DFT results

| Compound | Method | Remark | p-type barrier height [eV] |
|---|---|---|---|
| Al on Ga2AsP(001) | r2SCAN with HSE06 band edges | this method failed a lab check: a barrier's change between two contacts on one III–V crystal; this method failed a lab check: a barrier's change between two nitrides or other such compounds on Si or Ge | 0.70 |
| hexagonal AuSn(10$\bar{1}$1)/cubic InSb(100) | r2SCAN+rVV10 with HSE06 band edges | this method failed a lab check: a barrier's change between two metals on one substrate | 0.15 |